We ran HSE06 on ScGaB₂O₆ (R3̄, rhombohedral) and found that its calculated E_gap is 6.51 eV.

When Ti₃Si₅C₈ (P3m1, trigonal) is calculated with r2SCAN, the V/N is 11.4 Å³ per atom.

When AuGaSnSe₄ (I4̄, tetragonal) is calculated with HSE06, the heat of formation is -0.42 eV atom⁻¹.

We ran PBEsol on Ag2ZnF4 (I4/mmm) and found that its V/N is 13.7 Å³ per atom.